According to r²SCAN, Ti6IrPd5 in Immm has a NN Ti–Ir separation of 2.71 Å and a NN Ti–Pd separation of 2.74 Å.